Crystal; Space group; Method; Remark; E − E(Pm-3n) [meV per atom]
Ta; Fm-3m; DFT-HSE06; doubtful: it includes the strain energy of another functional's geometry; 243.6
bcc Co; -; PET-OMat-S (machine-learned potential); -; 1.97
W; -; EAM (force field); -; -335.8